Simulation summary

Pd8Pt2Sb (space group #12) was studied in r²SCAN, where its imaginary part of the interband dielectric function at 0.5 eV equals 145, its imaginary part of the interband dielectric function at 0.75 eV equals 83, its imaginary part of the interband dielectric function at 1 eV equals 55, its imaginary part of the interband dielectric function at 1.25 eV equals 39, its imaginary part of the interband dielectric function at 1.5 eV equals 30 and its imaginary part of the interband dielectric function at 2 eV equals 20.